First-principles data

Within LAK on r²SCAN geometries, InAs (F-43m) with Si on 3.7% of the In sites (6.6×10²⁰ cm⁻³) (periodic array of neutral dopants, at the undoped r2SCAN+rVV10 lattice, no spin-orbit coupling) (remark: not checked against measurements) is found to have a host-core-aligned shift of the valence band maximum (VBM) with doping of -0.051 eV, a Bloch character retained by the valence band edge of 96 %, a percentage contribution of silicon to the valence band maximum (VBM) of 0.3 %, a dopant-induced CB edge shift (host-core reference) of -0.188 eV, a conduction-band-edge spectral weight after doping of 89 % and a percentage contribution of silicon to the conduction band minimum (CBM) of 4.4 %.
ZnO (P63mc) with Ti on 2.78% of the Zn sites (1.2×10²¹ cm⁻³) (periodic array of neutral dopants, at the undoped r2SCAN lattice, no spin-orbit coupling) was studied in TASK on r²SCAN geometries (remark: not checked against measurements; dopant states pin the Fermi level, so the carrier count is an estimate), where its host-core-aligned shift of the valence band maximum (VBM) with doping equals -0.010 eV, its Bloch character retained by the valence band edge equals 83 %, its percentage contribution of titanium to the valence band maximum (VBM) equals 0.1 %, its spin splitting at the top of the valence band (E$_{minority}$ − E$_{majority}$) equals 0.000 eV, its dopant-induced CB edge shift (host-core reference) equals -0.069 eV and its conduction-band-edge spectral weight after doping equals 98 %.
Within LAK on r²SCAN geometries, F-43m InAs containing 5.6×10²⁰ cm⁻³ of B_In defects (3.12% of In sites) (periodic array of neutral dopants, at the undoped r2SCAN+rVV10 lattice, no spin-orbit coupling) (remark: not checked against measurements) is found to have a host-core-aligned shift of the valence band maximum (VBM) with doping of 0.001 eV, a Bloch character retained by the valence band edge of 96 %, a percentage contribution of boron to the valence band maximum (VBM) of 0.3 %, a dopant-induced CB edge shift (host-core reference) of -0.143 eV, a conduction-band-edge spectral weight after doping of 92 % and a percentage contribution of boron to the conduction band minimum (CBM) of 2.5 %.
heavily boron-doped Si$_3$Ge (P-4m2) with 12.5% germanium-site substitution (1.5×10²¹ cm⁻³) (ordered alloy, periodic array of neutral dopants, at the undoped r2SCAN lattice, no spin-orbit coupling) was studied in TASK on r²SCAN geometries (remark: not checked against measurements), where its host-core-aligned shift of the valence band maximum (VBM) with doping equals 0.134 eV, its Bloch character retained by the valence band edge equals 98 %, its percentage contribution of boron to the valence band maximum (VBM) equals 3.8 %, its dopant-induced CB edge shift (host-core reference) equals 0.140 eV, its conduction-band-edge spectral weight after doping equals 85 % and its percentage contribution of boron to the conduction band minimum (CBM) equals 1.1 %.
Si:Pb (Fd-3m, [Pb] = 7.7×10²⁰ cm⁻³, 1.56% of Si sites) (periodic array of neutral dopants, at the undoped r2SCAN lattice, no spin-orbit coupling) was studied in LAK on r²SCAN geometries (remark: not checked against measurements), where its host-core-aligned shift of the valence band maximum (VBM) with doping equals 0.081 eV, its Bloch character retained by the valence band edge equals 93 %, its percentage contribution of lead to the valence band maximum (VBM) equals 6.0 %, its dopant-induced CB edge shift (host-core reference) equals -0.009 eV, its conduction-band-edge spectral weight after doping equals 95 % and its percentage contribution of lead to the conduction band minimum (CBM) equals 2.6 %.
Within r2SCAN, heavily C-doped Si$_3$Ge (P-4m2) with 3.12% substitution on the Ge sublattice (3.8×10²⁰ cm⁻³) (ordered alloy, periodic array of neutral dopants, at the undoped r2SCAN lattice, no spin-orbit coupling) (remark: not checked against measurements) is found to have a host-core-aligned shift of the valence band maximum (VBM) with doping of -0.006 eV, a Bloch character retained by the valence band edge of 98 %, a percentage contribution of carbon to the valence band maximum (VBM) of 0.5 %, a dopant-induced CB edge shift (host-core reference) of -0.019 eV, a conduction-band-edge spectral weight after doping of 91 % and a percentage contribution of carbon to the conduction band minimum (CBM) of 3.2 %.
3C-SiC (F-43m) with In on 0.926% of the C sites (4.5×10²⁰ cm⁻³) (periodic array of neutral dopants, at the undoped r2SCAN lattice, no spin-orbit coupling) was studied in TASK on r²SCAN geometries (remark: not checked against measurements), where its host-core-aligned shift of the valence band maximum (VBM) with doping equals -0.068 eV, its Bloch character retained by the valence band edge equals 90 %, its percentage contribution of indium to the valence band maximum (VBM) equals 0.4 %, its spin splitting at the top of the valence band (E$_{minority}$ − E$_{majority}$) equals 0.007 eV, its dopant-induced CB edge shift (host-core reference) equals 0.003 eV and its conduction-band-edge spectral weight after doping equals 97 %.
GaAs (F-43m) with Si on 6.25% of the Ga sites (1.4×10²¹ cm⁻³) (periodic array of neutral dopants, at the undoped r2SCAN lattice, no spin-orbit coupling) was studied in r2SCAN (remark: not checked against measurements), where its host-core-aligned shift of the valence band maximum (VBM) with doping equals -0.113 eV, its Bloch character retained by the valence band edge equals 98 %, its percentage contribution of silicon to the valence band maximum (VBM) equals 0.7 %, its dopant-induced CB edge shift (host-core reference) equals -0.164 eV, its conduction-band-edge spectral weight after doping equals 96 % and its percentage contribution of silicon to the conduction band minimum (CBM) equals 4.3 %.